| Crystal | Space group | Case | Theory | Remark | Formation enthalpy [eV/atom] | experimental value |
|---|---|---|---|---|---|---|
| MgCu2-type CaAl₂ | - | - | rSCAN | doubtful: it includes the strain energy of another functional's geometry | -0.4 | formation enthalpy = -100 kJ/mol |
| ordered Mg₀.₅Zn₀.₅SiO₃ | R3, No. 146 | - | GGA-PBE | doubtful: it includes the strain energy of another functional's geometry | -2.4 | - |
| SnGePb₃ | Cm, No. 8 | - | GGA-PBEsol | - | 0.3 | - |
| Hf₂NbCN₂ | Immm, No. 71 | - | r²SCAN+rVV10 | doubtful: it includes the strain energy of another functional's geometry | -1.6 | - |
| BaCo₂CO | Fmmm, No. 69 | - | GGA-PBEsol | doubtful: it includes the strain energy of another functional's geometry | -0.4 | - |
| Cd₃CoSe₂S₂ | Amm2, No. 38 | spins ferromagnetic | RPBE | - | -0.4 | - |
| Sr₂TiTaO₆ | I4/m, No. 87 | - | GGA-PBEsol | - | -3.2 | - |
| ordered Hf₀.₅Zr₀.₅N | P4/mmm, No. 123 | - | rev-vdW-DF2 | - | -2.1 | - |
| Cu₆SeTe₅ | Cm, No. 8 | - | AM05 | - | 0.1 | - |
| Ti3AlC | Pm-3m | - | GGA-PBE | - | -0.6 | - |
| MgCuZn2O4 | P3m1 | - | GGA-PBEsol | - | -1.5 | - |
| CdSiMoO₆ | P312, No. 149 | - | LAK | - | -2.2 | - |
| Pb2ZrSnO6 | R3m | - | MACE-MPA-0+D3(BJ) (machine-learned potential) | - | -2.1 | - |
| TaSi₃C₄ | P3m1, No. 156 | - | GGA-PBE | - | -0.1 | - |
| InGaPAs | R3m | - | GGA-PBE | doubtful: it includes the strain energy of another functional's geometry | -0.3 | - |
| ordered PdSi₀.₅Ge₀.₅ | Pmc2₁, No. 26 | - | r²SCAN | doubtful: it includes the strain energy of another functional's geometry | -0.5 | - |
| ordered Sn₀.₇₅Si₀.₂₅ | R3m, No. 160 | - | r²SCAN | - | 0.1 | - |
| ScCrB4 | Pmmm | - | GGA-PBE | - | -0.6 | - |
| HgGa2As2 | Cmmm | - | LDA | - | 0.1 | - |
| ordered Ga₀.₅Al₀.₅N | P3m1, No. 156 | P3m1 order with 33% unlike pairs | GGA-PBE | doubtful: it includes the strain energy of another functional's geometry | -1.1 | - |
| CdZn3O4 | Cm | - | GGA-PBE | - | -1.3 | - |
| Nb₂VN₃ | P6̄m2, No. 187 | - | r²SCAN | - | -1.3 | - |
| Cs₂SiSe₄ | C2/m, No. 12 | - | PET-MAD-S 1.6 (machine-learned potential) | - | -1.0 | - |
| Al3SbAs2 | P3m1 | - | PET-OMAD-S+D3(BJ) (machine-learned potential) | - | -0.2 | - |
| K2GeBr6 | Fm-3m | - | GGA-PBE | - | -1.2 | - |
| CuSnTeSe | R3m, No. 160 | - | PBE+D3(BJ) | doubtful: it includes the strain energy of another functional's geometry | -0.2 | - |
| Zn₂Mn₂N | Cmmm, No. 65 | - | PET-OMat-S (machine-learned potential) | doubtful: it relaxed to a cell whose proportions differ from the given one's by over 8% | 0.3 | - |
| Cd3STe2 | P-3m1 | - | MACE-MPA-0 (machine-learned potential) | - | -0.3 | - |
| Bi2TiAlO6 | P4/mmm | - | GGA-PBE | - | -2.0 | - |
| MgZn₂O₃ | P6₃mc, No. 186 | - | BLYP | - | -2.1 | - |
| ordered Sn₀.₂₅Ge₀.₇₅Se₀.₅Te₀.₅ | C2/m, No. 12 | - | MACE-MPA-0 (machine-learned potential) | - | -0.2 | - |
| ordered Si₀.₅Sn₀.₅ | P6₃/mmc, No. 194 | - | revTPSS | doubtful: it includes the strain energy of another functional's geometry | 0.3 | - |